Computed values

Compound; Space group; Method; Computed largest gap near E_F [eV]; Computed energy gap between occupied and unoccupied states [eV]
ZnMg₆O₇; I4/mmm, #139; hybrid DFT (HSE06); 4.754; 4.754